Calculated properties

rev-vdW-DF2 gives the surface dissociation step SiCl2CH3* + * → SiClCH3* + Cl* on Co/Si-terminated CoSi(100) a stretched Si-Cl bond length in the TS geometry (bond breaking) of 2.67 Å, a modulus of the imaginary harmonic frequency of the transition structure on a rigid slab of 76 cm⁻¹, a Bader charge on the adsorbate in the transition state (net) of -0.24 e and a ZPE correction to Ea,fwd of -0.02 eV.
HSE06 (relaxed in HSE06) + transition-state theory with r2SCAN prefactors predicts that hydrogen interstitial defect in amorphous In-Ga-Zn oxide of metal composition In:Ga:Zn = 1:1:2 (N = 162 atoms, sample 2) (remark: a learned potential made the glass; the activation energy is too high, to judge by measurements) has a log₁₀ Dq (cm² s⁻¹), q = +1, at 100 °C of -16.6, a log₁₀ Dq (cm² s⁻¹), q = +1, at 200 °C of -13.6, a log₁₀ Dq (cm² s⁻¹), q = +1, at 300 °C of -11.8 and a log₁₀ Dq (cm² s⁻¹), q = +1, at 400 °C of -10.4.
optB88-vdW//rev-vdW-DF2 gives Co(tmeda) adsorbed on Si-terminated CoSi2(111) precovered with 2.7 Co per nm² (1.12 nm² cell, tmeda: tetramethylethylenediamine) (remark: the same calculation in rev-vdW-DF2 missed its lab check on clean surfaces) a formation energy ΔEf with respect to solid cobalt and gaseous CH4, NH3 and H2 of 3.39 eV and a ΔΔE_ads vs. clean surface (positive = weaker binding) of -0.26 eV.
HISS predicts that three-coordinated Si defect (2 × N, 1 × O neighbors) near the interface of Si(001) with Si4O5N2 (1.9 Å into the amorphous Si4O5N2 from interface 1, total charge 0, reaction: Si-H + H′2 → Si-H′ + HH′) (remark: one path at one site in one model; not checked against measurements) has a forward barrier height of 2.92 eV, a reverse activation energy of 2.94 eV and a reaction energy, ΔE of -0.02 eV.
RPBE on r2SCAN geometries gives a Si-for-Ta substitution in trigonal tantalum hemicarbide [No. 164] (remark: not checked against measurements) a dissolution energy of Si with elemental bulk Si and Ta as reference states of 2.94 eV.
HSE06 gives O interstitial in an electrode/dielectric/electrode stack of (010)-oriented monoclinic HfO2 between Mo(110) (1.5 Å from the outermost electrode layer at interface 1, areal density 9.4×10¹³ cm⁻²) (remark: one site in one model; not checked against measurements) an E_f at the electrode's EF (O2 molecule reference) of -4.41 eV.
RPBE gives N at the Σ3 (111)[1-10] symmetric tilt grain boundary of bcc W (areal solute density 1/0.70 nm⁻²) (remark: the same calculation in r2SCAN missed its lab check) a segregation energy at the most stable site, relative to an interstitial site in bulk W (negative = favorable segregation) of -2.97 eV.
ωB97M-V/SMD//B3LYP-D4 gives the second transition state in the aqueous cleavage of the Si-Si bond of SiH-Si at a corner of a ten-atom cage cut from silicon and capped with H, as on a (111) face (a cluster model of silicon) by OH⁻ (3 further explicit waters, etchant at 1 mol/L, direct path with no adduct; at this point: H transfer) an IAO partial charge of the central Si of 0.71 e and a leaving-silicon IAO charge of -0.08 e.
rev-vdW-DF2 with HSE06 band edges gives a Mg-for-Hf substitution in monoclinic hafnium oxide [No. 14] (chemical potentials referenced to the elemental phases) (remark: not checked against measurements) a defect formation enthalpy with the Fermi energy at midgap of 3.95 eV and a stable charge state q at midgap EF of -2 e.
r2SCAN ΔSCF on r2SCAN+rVV10 geometries predicts that an Al atom (bonded to 3 C, and to O of the surface) of intact adsorbed AlEt3 on (2×2)-O/Ru(0001) (0.25 ML, hcp hollow) (θ = 0.99 nm⁻²) (remark: its lab check passed, but had no case like this; its calibration, in a metal, may not carry over) has an Al 2p3/2 core-level binding energy (CLBE, Fermi-level reference, aligned to one measured peak) of 71.80 eV.
scalar-relativistic r2SCAN predicts that a single gas-phase pair of neutral Ar and Zn atoms (lowest-energy state found, classical scattering from the repulsive branch, as a function of c.m. collision energy) (remark: not checked against measurements) has a transport cross section at 100 eV of 3.37 Å², a transport cross section at 300 eV of 1.93 Å², a transport cross section at 1000 eV of 1.01 Å² and a transport cross section at 3000 eV of 0.488 Å².
ωB97X-D3(BJ) gives gaseous NbF2⁺ (triplet, cation of: niobium difluoride) a Nb Hirshfeld charge of 1.36 e, a Hirshfeld charge q(F) per atom of -0.18 e, a Hirshfeld spin density on Nb of 1.99 and a Hirshfeld spin population on each F atom of 0.01.
transition-state theory on ωB97M(2)//PBE0-D3(BJ) predicts that the gas-phase reaction TiI4 + HF → TiFI3 + HI (remark: not checked against measurements; the barrier from the reactants' complex may be much higher) has a log10 of the rate per molecule in s⁻¹ at a co-reactant partial pressure of 100 Pa and 200 °C of -2.1, a log10 of the rate per molecule in s⁻¹ at a co-reactant partial pressure of 100 Pa and 300 °C of -1.1 and a log10 of the rate per molecule in s⁻¹ at a co-reactant partial pressure of 100 Pa and 400 °C of -0.3.
r²SCAN predicts that an Y-for-Si substitution in alpha-quartz silica (remark: this charge state isn't settled) has an Y–O nearest-neighbour bond length for charge +2 of 2.08 Å and an off-center displacement of Y (charge state +2) of 1.72 Å.
RPBE predicts that titanium substituted on the Al sublattice at the symmetric (112)[1-10] tilt grain boundary in θ-CuAl2 (with 1.21 solute atoms per square nanometre) (remark: not checked against measurements; may include another fault beside the boundary; a lower structure may exist) has a segregation energy from the same sort of site in bulk CuAl2 (negative if bound) at the most stable site of -0.43 eV.
HSE06 on r2SCAN+rVV10 geometries gives rock-salt Al0.75Sc0.25N doped with 8.33 at.% B (cation basis) (σ = 0, single SQS configuration, Al32Sc12B4N48) (remark: the same calculation in r2SCAN+rVV10 missed its lab check) a relative energy with respect to the wurtzite phase of 182.0 meV per formula unit.
r2SCAN+rVV10 predicts that a vacuum-separated Hf0.5Zr0.5O2 (001) slab containing 8 cation layers and constructed from the monoclinic structure (space group P21/c) (Hf/Zr/Hf/Zr plane sequence, bare faces) (remark: not checked against measurements) has an effective co-ordination number of cation layer 1, counting inwards from the face whose vacuum level is higher of 4.9, an effective co-ordination number of cation layer 2, counting inwards from the face whose vacuum level is higher of 6.4, an effective co-ordination number of cation layer 3, counting inwards from the face whose vacuum level is higher of 6.6, an effective co-ordination number of cation layer 4, counting inwards from the face whose vacuum level is higher of 6.7, an effective co-ordination number of cation layer 5, counting inwards from the face whose vacuum level is higher of 6.7 and an effective co-ordination number of cation layer 6, counting inwards from the face whose vacuum level is higher of 6.6.
PBE0-D3(BJ)//ωB97X-D3(BJ) gives the exchange reaction SiBr4(g) + Zn(C2H5)2(g) → SiBr3CH2CH3(g) + Zn(C2H5)Br(g) (remark: not checked against measurements) a ΔH‡(298 K) relative to separated reactants on the singlet surface of 73.2 kJ mol⁻¹.
RPBE-D3//r2SCAN+rVV10 gives GaI3 on hydroxylated α-Al2O3(0001) with 15.3 bridging OH per nm² (molecularly adsorbed at 0.73 per nm²) (remark: not checked against measurements; counts from the monomer, though the vapour can be largely dimers) a binding energy to the surface (negative if bound) of -1.63 eV.
HSE06 (partly with r2SCAN force constants) + T-matrix and Boltzmann transport gives a Ti-for-C substitution in 4H-silicon carbide (4H crystal, +2 charged defect, Ti relaxes away from the C h-site, interstitial-like with an adjacent vacancy, no scattering by free electrons or holes, direction-averaged) (remark: the same calculation in r2SCAN missed its lab check on dopants that give free carriers; the defect's scattering is probably a little low; rough, as it's largely extrapolated to long waves; from a small supercell, whose images affect the defect strongly) a phonon heat conductivity for 1 × 10²¹ defects per cubic centimeter at 300 K of 66.4 W m-1 K-1.
r2SCAN+rVV10 predicts that a shorted capacitor of polar (Pca21) Hf0.5Zr0.5O2 (001) between Ta-ended TaN(111) electrodes (8 cation planes thick, ordered alloy, rock-salt TaN strained to fit the film, abrupt single-domain model, polarization counted from cubic fluorite, polarized from bottom to top, with one O moved from the film's outermost layer into the electrode at the top interface, one per 79 Å², neutral cell, planes counted from the interface that the polarization points away from) (remark: not checked against measurements; an electrode reconstructed; the vacancy moved or changed its form; the defect is spread over several sites) has a Bader charge averaged over the cations in cation plane 7 of 2.66 e and a Bader charge averaged over the cations in cation plane 8 of 2.15 e.
r2SCAN+rVV10 gives a free-standing (100) film of 6 cation layers cut from brookite (Pbca) TiO2 (indexed on a 9.2 × 5.4 × 5.1 Å cell, with 1 HCl taken up on each face per 28 Å² cell) (remark: not checked against measurements) an ECN of cation layer 1 from each surface, averaged over the two sides of 5.0, an ECN of cation layer 2 from each surface, averaged over the two sides of 5.8 and an ECN of cation layer 3 from each surface, averaged over the two sides of 5.8.
HSE06 (relaxed in HSE06) gives oxygen vacancy (V_O) in a-InGaZnO4 (N = 168 atoms, sample 2, EF − E_CBM = 0, with respect to ½O2) (remark: a learned potential made the glass; not checked against measurements) an E_form,min + E_mig (long-range), charge +2 of 3.47 eV.
scalar-relativistic CCSD(T) gives a single gas-phase pair of neutral Cd and W atoms (lowest state found, impact parameter b = 0, vs. Ecm) (remark: not checked against measurements) a distance of closest approach at 300 eV of 0.972 Å.
transition-state theory on r2SCAN+rVV10 gives the reaction HfCl4 → HfCl3* + Cl* at a full inhibitor layer of butanethiol (bound by BuSH + OH* → C4H9S* + H2O; 5.6 per nm²) on Cu native-oxide surrogate, Cu2O(100) with 5.6 bridging OH per square nanometer (1.43 nm² slab cell, gas phase at 10 Pa) (remark: not checked against measurements; from a constrained structure, not a true saddle; the final products' energy is unknown; with estimated vibrations) a common logarithm of the net per-site reaction rate in s⁻¹ at 150 °C, competition from other reactions ignored of -39.3, a common logarithm of the net per-site reaction rate in s⁻¹ at 250 °C, competition from other reactions ignored of -31.8 and a common logarithm of the net per-site reaction rate in s⁻¹ at 350 °C, competition from other reactions ignored of -26.7.
HSE06 + Boltzmann transport with a constant mean free path gives CrB-type niobium monoboride (crystal structure from r2SCAN, cell edges c, a, b in order of increasing length) (remark: the same calculation in r2SCAN missed its lab check) a Hall carrier concentration nH at 295 K (from the magnitude of the mean RH) of 1.03 ×10²² cm⁻³ and a Hall mobility at 295 K divided by the mean free path in nm of 4.16 cm²/(V s).
HISS gives an O vacancy in amorphous In-Ga-Zn oxide (In:Ga:Zn = 1:3:2) (remark: a learned potential made the glass; not checked against measurements) a SD of the (+2/0) CTL over sites of 0.40 eV, a std. dev. of ε(+2/0) across sites, each charge state taken after any hop to lower energy of 0.41 eV and a standard deviation over sites of the +2/0 transition level, both charges at one site of 0.42 eV.
r2SCAN-D4//ωB97X-D3(BJ) gives the gas-phase dissociation InMe2(NH3) → InMe2 + NH3 (remark: not checked against measurements) a dissociation energy at 0 K of 0.53 eV.
ωB97M(2)//PBE0-D3(BJ) gives the gas-phase reaction SeH(OiPr) → Se + iPrOH (remark: not checked against measurements) an enthalpy change of the reaction at 298 K of 100.1 kJ mol⁻¹.
scalar-relativistic r2SCAN predicts that a single gas-phase pair of neutral Cr and Sb atoms (lowest state found, impact parameter b = 0, vs. Ecm) (remark: not checked against measurements) has a distance of closest approach at 1000 eV of 0.612 Å and a distance of closest approach at 3000 eV of 0.4329 Å.
r2SCAN+rVV10//rev-vdW-DF2 gives the reaction Ir(acac)3(g) + 9/2 N2H4(g) → Ir(s) + 9 HCN(g) + 6 CO(g) + 15 H2(g) (acac: acetylacetonate) (remark: this method missed its lab check, putting depositions too far uphill) a reaction energy (electronic) of 22.15 eV, a ΔG at 200 °C with each gas at 1 bar of 1.19 eV, a ΔG at 300 °C with each gas at 1 bar of -2.28 eV and a ΔG at 400 °C with each gas at 1 bar of -5.78 eV.
r²SCAN gives the fcc Cu(111) / bcc Mo(110) junction (layers listed bottom to top, 10:8 commensurate supercell, up to 0.9% strain, close-packed directions misaligned by 6° between successive crystals) (remark: an idealized interface) an interface distance d_int between the bottom Cu and top Mo slabs of 2.26 Å and a d_min(Cu–Mo) across the lower Cu/upper Mo interface of 2.63 Å.